a free-standing (10-10) film of 6 cation layers cut from wurtzite (P63mc) AlN, 2×1 cell, with 3 HF taken up on each face per 31 Å² cell
functional: r2SCAN+rVV10
remark: not checked against measurements
change from the bulk in the spacing between cation layers 1 and 2 (counted from the surface, mean of both faces): 0.0 %
change from the bulk in the spacing between cation layers 2 and 3 (counted from the surface, mean of both faces): 0.0 %
change from the bulk in the spacing between cation layers 3 and 4 (counted from the surface, mean of both faces): 0.0 %

unsupported 6-cation-layer ZrO2 (001) slab cleaved from the antipolar Pbca phase, planes indexed in a 10.1 × 5.3 × 5.1 Å lattice, strained by +3% along both in-plane axes, bare surfaces
functional: r2SCAN+rVV10
remark: this method missed its lab check
change from the bulk in the spacing between cation layers 1 and 2 (counted from the surface, mean of both faces): 3.0 %
change from the bulk in the spacing between cation layers 2 and 3 (counted from the surface, mean of both faces): 1.1 %
change from the bulk in the spacing between cation layers 3 and 4 (counted from the surface, mean of both faces): 0.5 %

free-standing (001) slab of monoclinic (P21/c) HfO2 with 6 cation layers, 2 HCl(ads) per side per cell, cell area 26 Å²
functional: r2SCAN+rVV10
remark: not checked against measurements
change from the bulk in the spacing between cation layers 1 and 2 (counted from the surface, mean of both faces): 1.4 %
change from the bulk in the spacing between cation layers 2 and 3 (counted from the surface, mean of both faces): 0.9 %
change from the bulk in the spacing between cation layers 3 and 4 (counted from the surface, mean of both faces): 0.9 %

unsupported 8-cation-layer (101) slab cleaved from ferroelectric o-Hf0.5Zr0.5O2 (Pca21), 1:1 replacement of O with NH on both faces, 3 per face per 37 Å² cell, Hf and Zr occupying alternate planes, polar along c
functional: r2SCAN+rVV10
remark: not checked against measurements; it may have no barrier to the lower form; only metastable
change from the bulk in the spacing between cation layers 1 and 2 (counted from the polarization's positive face): -8.1 %
change from the bulk in the spacing between cation layers 2 and 3 (counted from the polarization's positive face): -5.5 %
change from the bulk in the spacing between cation layers 3 and 4 (counted from the polarization's positive face): 0.7 %
change from the bulk in the spacing between cation layers 4 and 5 (counted from the polarization's positive face): 1.5 %
change from the bulk in the spacing between cation layers 5 and 6 (counted from the polarization's positive face): 0.6 %
change from the bulk in the spacing between cation layers 6 and 7 (counted from the polarization's positive face): 6.3 %

free-standing (100) film of 2 cation layers cut from body-centred tetragonal (P42/mnm) ZnO, clean slab, indexed to a 5.5 × 5.5 × 3.3 Å bulk cell
functional: r2SCAN+rVV10
remark: this method missed its lab check
change from the bulk in the spacing between cation layers 1 and 2 (counted from the surface, mean of both faces): -10.9 %

isolated Al2O3(100) slab of 6 cation layers built from the θ phase (C2/m), 2 HCl adsorbed per side per 33 Å², (2×1) surface unit cell, indices of the 11.8 × 2.9 × 5.6 Å bulk cell
functional: r2SCAN+rVV10
remark: not checked against measurements
change from the bulk in the spacing between cation layers 1 and 2 (counted from the surface, mean of both faces): 0.4 %
change from the bulk in the spacing between cation layers 2 and 3 (counted from the surface, mean of both faces): 0.0 %
change from the bulk in the spacing between cation layers 3 and 4 (counted from the surface, mean of both faces): 0.0 %

freestanding 6-cation-layer (-201) slab cleaved from bulk C2/m β-Ga2O3, 4 HF adsorbed per side per 45 Å², (2×1) surface unit cell, indices of the 12.2 × 3.0 × 5.8 Å bulk cell
functional: r2SCAN+rVV10
remark: not checked against measurements
change from the bulk in the spacing between cation layers 1 and 2 (counted from the surface, mean of both faces): 12.1 %
change from the bulk in the spacing between cation layers 2 and 3 (counted from the surface, mean of both faces): -2.1 %
change from the bulk in the spacing between cation layers 3 and 4 (counted from the surface, mean of both faces): 1.4 %

unsupported orthorhombic TiO2(110) film (α-PbO2 type, Pbcn, 4 cation layers), clean slab, indexed to a 4.5 × 5.5 × 4.9 Å bulk cell
functional: r2SCAN+rVV10
remark: this method missed its lab check
change from the bulk in the spacing between cation layers 1 and 2 (counted from the surface, mean of both faces): -0.8 %
change from the bulk in the spacing between cation layers 2 and 3 (counted from the surface, mean of both faces): -1.2 %

unsupported orthorhombic GeO2(110) film (α-PbO2 type, Pbcn, 5 cation layers), clean slab, indexed to a 4.3 × 5.3 × 4.8 Å bulk cell
functional: r2SCAN+rVV10
remark: this method missed its lab check
change from the bulk in the spacing between cation layers 1 and 2 (counted from the surface, mean of both faces): -0.7 %
change from the bulk in the spacing between cation layers 2 and 3 (counted from the surface, mean of both faces): -0.3 %

isolated slab of 5 cation layers cleaved from bulk Fm-3m fluorite CeO2 parallel to (111), 1 H2O(ads) per side per cell, cell area 51 Å²
functional: r2SCAN+rVV10
remark: not checked against measurements
change from the bulk in the spacing between cation layers 1 and 2 (counted from the surface, mean of both faces): -0.5 %
change from the bulk in the spacing between cation layers 2 and 3 (counted from the surface, mean of both faces): 0.1 %